First-principles data

## Si$_{0.5}$Ge$_{0.5}$ contacted by amorphous Ti$_{0.50}$(Si,Ge)0.50 (wide sample 3) with the Si atom at site 2 of plane 4 (first neighbours: 1 Ge, 3 Si) replaced by P
HSE06 (our DFT code, unrelaxed) results
dopant segregation energy referenced to the bulk: -0.86 eV
electron injection barrier shift: -0.393 eV

## O on Al–Pd–Al(111) under +2% strain
r2SCAN (our DFT code, cutoff ev: 600, free layers: 4, k points: 16, layers: 7) results
ΔE$_{ads}$(O, 1/2 → 1 ML): -5.76 eV

## substitutional P on Si site 2 (1 Ti and 4 Si neighbors) in layer 2 of the a-Ti$_{0.50}$Si$_{0.50}$/Si interface (sample 7)
r2SCAN (our DFT code, unrelaxed, k points: 4) results
dopant segregation energy referenced to the bulk: -0.56 eV
electron injection barrier shift: -0.230 eV

## In impurity occupying Si site 1 in the amorphous Ti$_{0.50}$Si$_{0.50}$ contact film on Si (sample 3, neighbouring atoms: 4 Ti and 3 Si)
r2SCAN (our DFT code, on VASP's structure) results
dopant segregation energy referenced to the bulk: -0.64 eV
electron injection barrier shift: 0.07 eV

## oxygen migration along the Si⁰–Si³⁺–O pathway in model E of the interface between (111) silicon and SiO$_2$ (entry 50, with Si–Si distance 2.34 Å and Si–O–Si angle 136°)
HSE06 (VASP, on relaxed structures, cutoff ev: 600, fock grid: Normal, force limit: 0.02) results
formation energy referenced to the atom in crystalline Si: -0.78 eV

## substitutional B on Si site 3 (3 Co and 2 Si neighbors) in layer 1 of the a-Co$_{0.50}$Si$_{0.50}$/Si interface (sample 4)
a tunnelling model on r2SCAN (our DFT code, on VASP's structure) results
base-10 logarithm of the contact resistivity in Ω·cm²: -9.20

## Sb in a void of the film (site 1, with 4 Ti and 5 Si as neighbours) at a contact of amorphous Ti0.50Si0.50 on Si, sample 23
HSE06+SOC results
dopant segregation energy referenced to the bulk: -1.01 eV
electron injection barrier shift: -0.077 eV

## Sn_Si at the a-Mo$_{0.33}$Si$_{0.67}$/Si contact (plane 4, site 1, 4 Si neighbours, sample 2)
r2SCAN (VASP, relaxed, k points: 4, spin orbit: False) results
dopant segregation energy referenced to the bulk: 0.07 eV
electron injection barrier shift: -0.046 eV
volume change on adding the dopant: 8.13 Å^3